## CuGePSe [R3m, #160], +0.75% biaxial strain parallel to (10-10)
r2SCAN meta-GGA results
unit-cell parameter c: 19.20 angstrom
crystallographic density D<sub>x</sub>: 4.987 g/cm³
avg. NN distance r<sub>NN</sub>: 2.286 angstrom
shortest bond length from Ge to its first coordination sphere: 2.367 angstrom
distance from Ge to its farthest first-shell neighbor: 2.427 angstrom
ε<sub>⊥</sub> (normal to the (10-10) plane): -0.725 %

## Ga<sub>2</sub>GeSe<sub>5</sub> [Cmcm, #63]
r2SCAN meta-GGA results
remark: doubtful: the k-mesh, or the interpolation on it, may be too coarse
optical reflectivity at a wavelength of 589 nm: 26.18 %
RI at 589 nm: 2.927
k (589 nm): 0.663
RI at 193 nm: 1.281
k (193 nm): 1.686

## NiN<sub>4</sub>H<sub>6</sub>O<sub>4</sub> [C2/m, #12], P = 6 GPa
GAM results
theoretical lowest direct band-gap energy E<sub>dir</sub>: 1.400 eV

## intermetallic Mn<sub>2</sub>Rh<sub>4</sub>NiPd [Cmmm, #65]
r2SCAN meta-GGA results
net magnetic moment μ: 0.93 μB/atom

## InBiSi<sub>2</sub>O<sub>7</sub> [C2, #5]
DFT (PBEsol) results
mean atomic volume: 12.8 Å³/atom

## intermetallic W<sub>4</sub>Mo<sub>3</sub> [I4/mmm, #139]
r2SCAN meta-GGA results
remark: doubtful
DOS within ~0.2 eV of E<sub>F</sub>: 0.442 states/eV per atom

## intermetallic Ca<sub>2</sub>Co<sub>3</sub>Au [R-3m, #166]
HSEsol results
theoretical bandgap energy: 0.00 eV

## AlB<sub>4</sub>N<sub>5</sub> [I-4m2, #119], -1% biaxial strain parallel to (100)
DFT-LDA results
directionally averaged hole effective mass (harmonic mean): 0.973 m0

## SrY<sub>2</sub>F<sub>8</sub> (strontium yttrium fluoride) [P4/mmm, #123]
r2SCAN meta-GGA results
heat of formation: -4.37 eV atom⁻¹

## intermetallic Hf<sub>2</sub>Pt<sub>3</sub>Cu<sub>3</sub> [Pmmm, #47], P = 6 GPa
DFT (PBEsol) results
mean atomic volume: 14.6 Å³/atom

## ordered Sc<sub>0.5</sub>Ga<sub>2.5</sub>BN<sub>4</sub> [P3m1, #156]
r2SCAN meta-GGA results
mean atomic volume: 10.5 Å³/atom

## MnS<sub>2</sub> (manganese sulfide) [Fmm2, #42]
r²SCAN+D3(BJ) results
heat of formation: -0.63 eV atom⁻¹
lab value: MnS2 (Pa-3): formation enthalpy = -225.71 kJ/mol (298 K)

## NbMnAs [P-62m]
PBEsol+DMFT results
remark: not the ground state
theoretical bandgap energy: 0.00 eV

## SeS [P1, #1], +3% biaxial strain parallel to (001)
GLLB-SC results
theoretical lowest direct band-gap energy E<sub>dir</sub>: 3.393 eV

## In<sub>2</sub>ZrCl<sub>6</sub> (indium zirconium chloride) [P-31m, #162]
HSE06 hybrid DFT results
theoretical bandgap energy: 3.01 eV

## CsCdCl<sub>2</sub>Br [P4/mmm, #123]
DFT (PBEsol) results
mean atomic volume: 29.8 Å³/atom

## NaZnI3 [C2/m]
rev-vdW-DF2 results
strong-absorption onset (α = 10 μm⁻¹): 2.963 eV
optical reflectivity at a wavelength of 589 nm: 17.01 %
RI at 589 nm: 2.404
k (589 nm): 0.000
RI at 193 nm: 2.029
k (193 nm): 1.750

## HgIrF6 [R-3]
r2SCAN meta-GGA results
elastic stiffness coefficient c<sub>11</sub>: 26.74 GPa
elastic stiffness coefficient c<sub>12</sub>: 35.65 GPa
elastic stiffness coefficient c<sub>13</sub>: 29.25 GPa
elastic stiffness coefficient c<sub>33</sub>: 52.08 GPa
elastic stiffness coefficient c<sub>44</sub>: 2.51 GPa
largest on-site spin moment: 0.601 Bohr magnetons

## C<sub>20</sub>H<sub>8</sub>Br<sub>2</sub>Mn<sub>2</sub>O<sub>8</sub>S<sub>2</sub> [P-1, #2]
DFT-LDA results
electron effective mass m*: 3.21 m0

## CrInF6 [R-3]
WC results
largest on-site spin moment: 2.695 Bohr magnetons
magnetocrystalline anisotropy energy (positive for an easy axis): -0.003 meV/atom
volumetric magnetocrystalline anisotropy K<sub>mc</sub> (positive for easy axis, negative for easy plane): -0.038 MJ/m³
orbital magnetic moment μ<sub>L</sub> of the most magnetic species: -0.046 Bohr magnetons

## ordered Cd<sub>0.4</sub>Zn<sub>0.6</sub>Se [I-4m2, #119], +3.6% biaxial strain parallel to (001)
r²SCAN+D3(BJ) results
mean atomic volume: 25.2 Å³/atom

## SnPt<sub>2</sub>SSe<sub>5</sub> [P3m1, #156], +2% biaxial strain parallel to (0001)
r²SCAN+rVV10 results
DOS within ~0.2 eV of E<sub>F</sub>: 0.114 states/eV per atom

## ordered Ga<sub>0.25</sub>Al<sub>0.75</sub>P<sub>0.25</sub>Sb<sub>0.75</sub> [R3m, #160]
PET-OMAD-S (machine-learned potential) results
heat of formation: -0.14 eV atom⁻¹

## Sr<sub>2</sub>HfNiO<sub>6</sub> (strontium hafnium nickel oxide) [P4/mmm, #123], -0.75% biaxial strain parallel to (110)
HSE06 hybrid DFT results
theoretical bandgap energy: 0.00 eV

## Pb2AgCuS2F2 [P-4m2]
HSE06 hybrid DFT results
heat of formation: -1.08 eV atom⁻¹

## Hf<sub>4</sub>MoSe<sub>5</sub>Te<sub>5</sub> [P3m1, #156]
r²SCAN+rVV10 results
mean atomic volume: 26.9 Å³/atom

## intermetallic AuNiSn [P-62m, #189]
r²SCAN+rVV10 results
mean atomic volume: 16.6 Å³/atom

## W2MoCo2Si4 [P3m1]
HSE06 hybrid DFT results
mean atomic volume: 14.6 Å³/atom

## HfZrIr6B [F-43m], -1.5% biaxial strain in the (001) plane
AM05 results
DOS within ~0.2 eV of E<sub>F</sub>: 0.379 states/eV per atom

## intermetallic BaMg<sub>2</sub>La [Fm-3m, #225]
DFT (PBEsol) results
crystallographic density D<sub>x</sub>: 3.974 g/cm³
avg. NN distance r<sub>NN</sub>: 3.532 angstrom
unit-cell parameter a: 8.158 angstrom
avg. NN distance at the Ba site (8 neighbors): 3.532 angstrom

## CoAu<sub>3</sub>C<sub>6</sub>N<sub>6</sub> [P-31m, #162]
r2SCAN meta-GGA results
remark: doubtful: two programs disagree under PBEsol
heat of formation: 0.34 eV atom⁻¹

## YMn₃Al₃GaO₁₂ [R-3, No. 148], 120-degree spin ordering
HISS results
net magnetic moment μ: 0.01 μB/atom